Calculated properties

Ge2NbRu3V (R3m) by TPSS (remark: doubtful: it includes the strain energy of another functional's geometry) → formation energy -0.39 eV/atom
FeHf2In (P4/mmm) by DFT-r2SCAN (remark: doubtful: it relaxed to a cell whose proportions differ from the given one's by over 8%) → lowest optical phonon at the zone centre (negative if imaginary) 77.22 cm⁻¹, reflectance at 589 nm 51.47 %, refractive index at 589 nm 4.100, extinction coefficient at 589 nm 2.790, refractive index at 193 nm 1.334, extinction coefficient at 193 nm 2.133
Al3BInP5 (Cm) by DFT-HSE06 → density 3.109 g/cm³, mean distance to the nearest neighbour 2.234 Å, lattice constant a 12.50 Å, lattice constant b 3.762 Å, lattice constant c 9.326 Å, β of the conventional cell 118.3 °
Pd7Rh (Fm-3m) by DFT-PBEsol (remark: without LO-TO splitting) → highest zone-center phonon 242 cm-1
AgCu2SbTe4 (I-42m) by SevenNet-l3i5 (machine-learned potential) → bulk modulus 43 GPa
AsIn3P2 (P-4m2), P-4m2 order with 44% unlike pairs by PET-OMAD-S (machine-learned potential) → elastic constant C44 39.37 GPa, Poisson's ratio (Hill average) 0.294, Vickers hardness (empirical estimate) 4.419 GPa, longitudinal speed of sound in a polycrystal 4.455 km/s, transverse speed of sound in a polycrystal 2.404 km/s, elastic Debye temperature 268.6 K
Ruddlesden-Popper Ba2O4Zr (I4/mmm), +1% uniaxial strain along [001] by WC → median energy of the optical transitions 7.951 eV
NaGeO (I4/mmm) by DFT (LDA) (remark: doubtful: it includes the strain energy of another functional's geometry) → formation energy -1.20 eV/atom